Simulation summary

## Al4P3As (No. 115), (001) biaxial strain, ε = -1%
LDA results
calculated band gap: 1.19 eV

## Mn4Zn3GaSi4 (Amm2)
PBEsol+DMFT results
calculated band gap: 0.00 eV

## In4PAs3 (No. 115)
mTASK results
calculated band gap: 0.87 eV

## Nb3CoAl3Ga2 (P-62m)
HSE results
calculated band gap: 0.00 eV

## Sn4SiGe5 (No. 160)
HSE results
calculated band gap: 0.00 eV

## Cd4SSeTe2 (R3m), +0.5% biaxial strain in the (0001) plane
HSE results
calculated band gap: 0.94 eV

## Cd2Mg2S3Se (No. 25)
HSE results
calculated band gap: 2.80 eV

## Ru8Ga (I4/mmm)
HSE results
calculated band gap: 0.00 eV

## TaAgPd (No. 40)
GGA-PBEsol results
calculated band gap: 0.00 eV

## Y2BiTe (No. 166)
MS-PBEl results
calculated band gap: 0.00 eV

## Ba2SnPbO6 (No. 12)
LMBJ results
calculated band gap: 1.38 eV

## HfSn2PtS8 (No. 12)
HSE results
calculated band gap: 1.62 eV

## CoPt3 (No. 221), sheared by +3.6% between the [110] and [001] axes
HSE results
calculated band gap: 0.00 eV

## Cs2RbAlF6 (No. 225)
SCAN+rVV10 results
calculated band gap: 7.74 eV

## ZrSn2S4Se2 (Cm)
DSH results
calculated band gap: 1.34 eV

## Cd3Zn4Se7 (No. 160)
GW (G0W0@r2SCAN) results
calculated band gap: 1.75 eV